Na2TiS3 (space group #44) / r2SCAN+rVV10 / net spin moment 0.00 μB/atom
NaMnBeGe2 (space group #129) / DFT-r2SCAN / E_f -0.04 eV per atom
BaZnGaPb2 (space group #107) / DFT-r2SCAN / net spin moment 0.00 μB/atom
Sr2TaTcO6 (space group #225) / DFT-PBEsol / E_f -2.65 eV per atom
double perovskite Ba2CaTeO6 / DFT-r2SCAN / V/N 14.8 Å3/atom
TlYTe2 (space group R-3m) / derived from perturbation theory for the dielectric response (r2SCAN) / maximum refractive index n over all polarization directions 3.04 / mean Born dynamical charge on Tl 2.25 e
RbVB2O6 (space group #14) / a symmetry test for piezoelectricity / unsigned longitudinal piezoelectric modulus d in the c direction 0.0 pC/N / highest piezoelectric coupling k² for thickness-longitudinal vibration 0.0 % / d_33,max 0.0 pC/N / piezoelectric coefficient e_33 along the direction of its maximum 0.00 C/m² / largest thin-film transverse piezoelectric coefficient e31,f 0.00 C/m² / maximum longitudinal piezoelectric voltage coefficient 0 mV m/N
BaTaNbO6 (space group #147) / PBEsol, quasi-harmonic to first order / mean linear thermal expansivity at room temperature calculated with the PBEsol functional 5.7 10⁻⁶/K / mean linear CTE (300–1000 K, PBEsol) 6.7 10⁻⁶/K / mode-averaged Grüneisen parameter at room temperature calculated with the PBEsol functional 0.66 / thermal pressure coefficient αK_T at room temperature (PBEsol) 1.36 MPa/K